Computed values

crystal; case; functional; remark; result
H₃PO₄-promoted aqueous-phase hydrolysis of the Si-N linkage in the Si(OH)₃-N(CH₃)SiH₃ cluster representing SiCN; 3 further explicit waters, etchant at 1 mol/L, associative path; ωB97M-V/SMD//B3LYP-D4; this method missed its lab check; electronic energy of the post-reaction complex with respect to the separated reactants -120.4 kJ mol⁻¹
non-crystalline In–Ga–Zn oxide with [In]:[Ga]:[Zn] = 4:1:1; "O atom (bonded to 3 In and 1 Ga; 2.53 Å from the defect) at an O vacancy (charge +2; the missing O was bonded to 2 In, 1 Ga and 1 Zn; nearest metals Zn at 2.2 Å, Ga at 2.3 Å, In at 2.5 Å, In at 2.5 Å and Ga at 3.2 Å)"; DFT-r2SCAN; "such values missed their lab check; a learned potential made the glass; includes a lasting rearrangement of the glass"; "¹⁷O QCC (C_Q) 2.66 MHz; quadrupolar asymmetry 0.71"